With r2SCAN, we obtain for WRuP (Pnma) a mean Bader charge on tungsten atoms of 0.94 e, a mean Bader charge on ruthenium atoms of -0.28 e and a mean Bader charge on phosphorus atoms of -0.66 e.